Q: What does PBEsol on HSE06 geometries give for the vacancy-silicon pair (v_Al–Si_Al) in AlN (aluminum nitride) (charge +1, spin 3/2, about C1 symmetry, nucleus: Al with 4 N at 1.87 to 1.89 Å, 1.88 Å from the atom with the most spin) (remark: the ground state is unsure)?
A: The ²⁷Al quadrupolar coupling constant is -3.18 MHz and the Voronoi spin population of the atom is 0.002 electrons.

Task: estimate the PBEsol on HSE06 geometries result for the zinc-carbon pair (Zn_Al–C_Al) in α-alumina (charge +1, spin 1/2, about C1 symmetry, nucleus: Al with 6 O at 1.86 to 1.96 Å, 1.91 Å from the atom with the most spin).
Answer: ²⁷Al quadrupolar coupling constant 2.14 MHz and Voronoi spin population of the atom -0.004 electrons